Computed values

Crystal; Symmetry; Method; ε(0); experimental value
BaAl2Si2O8 (barium aluminosilicate); No. 15; r2SCAN meta-GGA; 7; static permittivity = 6.5 (celsian, ceramic)
La4Hf3O12; R-3; r2SCAN meta-GGA; 35; -
Mg1 Na1 Sb1; No. 129; r2SCAN meta-GGA; 15; -
TiO2 (titania); No. 14; r2SCAN meta-GGA; 181; TiO2 (rutile, P42/mnm): static permittivity = 100 (298 K)
O16 Ti1 Zr7; No. 1; r2SCAN meta-GGA; 29; -
Hf2 N2 Se1; No. 71; r2SCAN meta-GGA; 26; -
Zr(SeO3)2; P21; r2SCAN meta-GGA; 12; -
Cu1 S6 Sn2 Tl3; No. 173; r2SCAN meta-GGA; 26; -
Cd6 K1 O24 P7; No. 11; r2SCAN meta-GGA; 9; -
BaGeF6; R-3m; r2SCAN meta-GGA; 8; -
Li2BiCuCl6; R3; r2SCAN+rVV10; 11; -
B2O3 (boron trioxide); No. 146; r2SCAN meta-GGA; 3; B2O3 (amorphous): static permittivity = 3.2 (trace sodium oxide impurity)
Li2CuAs; F-43m; r2SCAN meta-GGA; 23; -
Ca1 Ge1 P2 S6; No. 7; r2SCAN+rVV10; 16; -
SrBe3O4; P-62c; r2SCAN+rVV10; 8; -
Cd2P2Se6 (cadmium phosphorus triselenide); No. 148; r2SCAN+rVV10; 12; -